| Compound | Case | Theory | Remark | Result |
|---|---|---|---|---|
| low-cristobalite SiO2(101) carrying 4.9 single (Q³) SiOH groups per 100 Å² | reaction O-AlBr2* + H2O → O-AlBr(OH)* + HBr (co-reactant's ligand exchange; following O-H* + AlBr3 → O-AlBr2* + HBr; the grafted Al is bonded to one O and one OH of the surface), 1.63 nm² cell | r²SCAN+rVV10 | - | highest occupied level of the slab relative to the vacuum level before the reaction -7.83 eV; lowest unoccupied eigenvalue of the slab prior to the step (E_vac = 0) -1.95 eV; energy of the slab's highest occupied state with respect to vacuum after reaction and desorption of any gaseous byproduct -7.46 eV; vacuum-referenced LUMO level of the slab after the step and desorption of any gaseous product -1.97 eV |
| bare β-Si3N4(0001) slab | etch step ClF3(g) → ClF (on 1 Si) + 2 F (each on 1 Si) (ClF3 breaking its Cl-F bond), 1.50 nm² cell | r²SCAN+rVV10 | the surface is metastable, as it has a lower form | highest occupied level of the slab relative to the vacuum level before reaction -6.21 eV; vacuum-referenced lowest unoccupied eigenvalue of the slab prior to the step -3.34 eV; outward dipole moment of the cell with the products adsorbed, relative to the unreacted surface -0.48 e Å |